First-principles data

According to PBE0, of the electrons alone, at long wavelengths, yttrium orthoscandate (YScO3) (space group Pnma) has a birefringence of 0.047 and an optical index n of 2.014.

At the r2SCANh, of the electrons alone, at long wavelengths level, CuTaO3 (space group C2/m) shows a birefringence of 0.149 and an optical index n of 2.105.

According to B3LYP, of the electrons alone, at long wavelengths, Y2ScN3 (space group P-3m1) has a birefringence of 0.007 and an optical index n of 2.826.

At the r2SCANh, of the electrons alone, at long wavelengths level, orthorhombic LaYO3 (space group Pnma) shows a birefringence of 0.059 and an optical index n of 2.015.

According to PBE0, of the electrons alone, at long wavelengths, aluminium arsenite (AlAsO3) (space group R-3) has a birefringence of 0.156 and an optical index n of 1.666.

At the PBE0, of the electrons alone, at long wavelengths level, CsPbLaF6 (space group P3) shows a birefringence of 0.017 and an optical index n of 1.634.

According to HSE06, of the electrons alone, at long wavelengths, NaInW2O8 (space group P2/c) has a birefringence of 0.209 and an optical index n of 1.937.

At the HSE06, on the structure from r2SCAN+U, of the electrons alone, at long wavelengths level, Mg2NiTa2O8 (space group C2/c) shows a birefringence of 0.068 and an optical index n of 1.975.

According to r2SCAN, of the electrons alone, at long wavelengths, Mg2HgTe3 (space group Cc) has a birefringence of 0.043 and an optical index n of 2.571.

According to r2SCANh, of the electrons alone, at long wavelengths, Al17O21N3 (space group P1) has a birefringence of 0.014 and an optical index n of 1.763.

Measurements on In2O3 (Ia-3) find a refractive index of 1.95 (at 1250 nm). According to PBE0, of the electrons alone, at long wavelengths, corundum-type diindium trioxide (space group R-3c) has a birefringence of 0.051 and an optical index n of 2.035.

At the r2SCANh, of the electrons alone, at long wavelengths level, ordered MgTe0.25Se0.5S0.25 (space group Pmn21) shows a birefringence of 0.031 and an optical index n of 2.061.

In experiments on TeO2 (P41212), the size of the birefringence is 0.16 (paratellurite, single crystal, at 589 nm) and the refractive index is 2.37 (single crystal). According to HSE06, of the electrons alone, at long wavelengths, alpha-TeO2 (space group P41212) has a birefringence of 0.119 and an optical index n of 2.131.

According to r2SCAN, of the electrons alone, at long wavelengths, GaSe2 (space group P-1) has a birefringence of 0.387 and an optical index n of 2.584.

According to r2SCAN, of the electrons alone, at long wavelengths, V3O7(OH) (space group P21/m) has a birefringence of 0.520 and an optical index n of 2.197.

At the r2SCANh, of the electrons alone, at long wavelengths level, Zn4O(AsO4)2 (space group P21/c) shows a birefringence of 0.017 and an optical index n of 1.831.

According to r2SCAN, of the electrons alone, at long wavelengths, Cd3BeSe4 (space group P-43m) has a birefringence of 0.000 and an optical index n of 2.514.

At the HSE06+D3, of the electrons alone, at long wavelengths level, ordered In0.75Al1.25O3 (space group Ia-3d) shows a birefringence of 0.000 and an optical index n of 1.865.

According to r2SCANh, of the electrons alone, at long wavelengths, Zn2Ti3O8 (space group P63mc) has a birefringence of 0.354 and an optical index n of 2.204.

According to PBE0, of the electrons alone, at long wavelengths, ZrSnO4 (space group P2/c) has a birefringence of 0.064 and an optical index n of 2.028.

At the HSEsol, of the electrons alone, at long wavelengths level, ordered Mg0.75Cd0.25S (space group R-3m) shows a birefringence of 0.008 and an optical index n of 2.350.

At the HSE06, of the electrons alone, at long wavelengths level, Ba3Sc2O6 (space group I4/mmm) shows a birefringence of 0.013 and an optical index n of 1.938.

At the r2SCANh, of the electrons alone, at long wavelengths level, Sc2MoO6 (space group P321) shows a birefringence of 0.084 and an optical index n of 2.235.

At the HSE06, on the structure from r2SCAN+U, of the electrons alone, at long wavelengths level, Gd7Ti8O26 (space group P1) shows a birefringence of 0.065 and an optical index n of 2.138.

At the HSE06, on the structure from r2SCAN+U, of the electrons alone, at long wavelengths level, V3MoO6 (space group R3) shows a birefringence of 0.087 and an optical index n of 2.580.

According to HSE06, on the structure from r2SCAN+U, of the electrons alone, at long wavelengths, gamma-Fe2WO6 has a birefringence of 0.112 and an optical index n of 2.475.

According to r2SCAN, of the electrons alone, at long wavelengths, ZrGe2O6 (space group P-31m) has a birefringence of 0.003 and an optical index n of 2.070.

According to PBE0, of the electrons alone, at long wavelengths, monoclinic lithium zirconium oxide (space group C2/c) has a birefringence of 0.125 and an optical index n of 1.915.

At the HSE06+D3, of the electrons alone, at long wavelengths level, Er3Ga5O12 (space group Ia-3d) shows a birefringence of 0.000 and an optical index n of 1.910.

At the HSE06, of the electrons alone, at long wavelengths level, lithium triniobate (LiNb3O8) (space group P21/c) shows a birefringence of 0.096 and an optical index n of 2.175.

Experimentally, ZrO2 (phase not stated) has a size of the birefringence of 0.07 and a refractive index of 2.19. According to HSE06, of the electrons alone, at long wavelengths, rutile-type zirconium(IV) oxide (space group P42/mnm) has a birefringence of 0.124 and an optical index n of 2.082.

At the r2SCAN, of the electrons alone, at long wavelengths level, Al5Sb3Te3 (space group Pmm2) shows a birefringence of 0.012 and an optical index n of 2.904.